First-principles data

dolomite-type CaB<sub>2</sub>SnO<sub>6</sub>, under 12 GPa pressure / rSCAN / conduction-band effective mass 0.73 m0
Sn5Si7 (P3m1), +1.6% biaxial strain in the (10-10) plane / DFT-PBE / volume per atom 27.0 A^3/atom
trigonal Ga2 Se3 Te1 Tl2 (P3m1, No. 156) / PBE+D3(BJ) / elastic stiffness c44 12.57 GPa
monoclinic zirconia, +2% strain along [010], no Poisson relaxation / DFT-PBE (remark: doubtful: it includes the strain energy of another functional's geometry) / energy relative to the unstrained structure -3.604 meV atom⁻¹
orthorhombic Ga4 P3 Sb1 (Amm2, No. 38) / DFT-PBE / volume per atom 23.0 A^3/atom
monoclinic Nb1 O8 Ta1 Y2 (P2, No. 3), under 8 GPa pressure / DFT (r2SCAN) (remark: doubtful: the k-points may have missed a band edge, or a crossing of bands) / conduction-band effective mass 3.82 m0
rhombohedral Co1 Ir1 (R-3m, No. 166) / DFT (LDA) / density of electronic states g(E) within roughly 0.4 eV on either side of the Fermi level 1.282 states/eV per atom / highest spin moment of any atom 1.303 μB
hexagonal cesium cadmium bromide, +2% strain applied along the [11-20] axis / DFT-PBE / energy relative to the unstrained structure 0.645 meV atom⁻¹ / uniaxial stress (tension positive) 0.269 GPa